Calculated properties

compound	space group	case	functional	remark	result
zinc aluminate spinel	-	point defect Va_O, at the chemical potential limit most favorable to the defect	r2SCAN with HSE06 band edges	further charges may be stable	formation energy at the VBM for charge state +2 -3.53 eV; formation energy at the VBM for charge state +1 -0.64 eV; formation energy at the VBM for charge state 0 2.53 eV
rhombohedral B6P (boron subphosphide)	R-3m, rhombohedral	point defect C_P	r2SCAN with HSE06 band edges	-	acceptor ionization energy (0/1-) 0.14 eV; (0/1-) charge transition level below the CBM 3.08 eV